First-principles data

## aqueous reaction CH3COOH + Ga(OH)2(OGa(OH)2(H2O))(H2O) → Ga(OH)2(OC(O)(CH3))(H2O) + Ga(OH)3(H2O), undissociated molecules at 1 mol/L in pure water, no explicit solvent
LC-ωPBE-D3(BJ)/SMD//B3LYP-D4 results
remark: checked against only a few measurements
Gibbs energy of reaction at 25 °C: 25.3 kJ/mol

## benzaldehyde adsorbed on bare TiN(100), coverage 0.86 per nm², intact
vdW-DF2 results
remark: the same calculation in r2SCAN+rVV10 missed its lab check
adsorption energy (negative if bound): -1.45 eV